At the DD-PBE0 level, Sb_Ta in TaCl4 (No. 12) (1/12 substitution) shows a calculated widest band gap in the vicinity of the Fermi level of 2.512 eV and a calculated gap between the highest occupied and lowest unoccupied levels of 2.512 eV.